When the (010) surface of Ag2SiSe3 (P21/c) (10.3 Å film) is calculated with N12, the electron affinity is 3.63 eV. When a sheet of monoclinic SnGeSSe (P2<sub>1</sub>/m) (2L) is calculated with rev-vdW-DF2, the electron affinity is 4.04 eV. When the (010) surface of RbCaBrI2 (P21/m) (6.9 Å film) is calculated with r2SCAN meta-GGA, the electron affinity is 2.22 eV. We ran DFT-LDA on a sheet of rhombohedral Sn<sub>2</sub>HfSiO<sub>6</sub> (R3) (3L) (remark: doubtful) and found that its electron affinity is 2.67 eV.